amorphous InGaZnO4 (cooled at 270 K/ps), Ga atom (bonded to 4 O; 2.73 Å from the defect) at interstitial H (charge -1; as H on metal; nearest metals Zn at 1.7 Å, In at 2.0 Å, Zn at 2.1 Å, Ga at 2.7 Å and Ga at 3.4 Å) / HSE06 on r²SCAN geometries (remark: such values missed their lab check; a learned potential made the glass; usually not the lowest form at this charge) / C_Q(⁷¹Ga) -21.4 MHz
α-quartz SiO2 (P3221), As on Si's site next to a vacancy of O, net spin 1 μB at charge +2 and 0 μB at charge +1, in a metastable form at charge +2 / r²SCAN (remark: one charge would lose its carrier to a band; such energies were too low in their lab check) / vertical emission energy for radiative electron capture at charge state +2 5.65 eV / vertical photoionisation energy for hole release from charge state +2 0.96 eV